{"formula": "InAgNi", "sg": "P3m1", "xc": "DFT (LDA)", "enthalpy of formation [eV/atom]": -0.03}
{"formula": "ZrHfSiGe", "sg": "Pm", "xc": "DFT-PBEsol", "electronic density of states near the Fermi level (within about 0.2 eV) [states/eV per atom]": 0.296}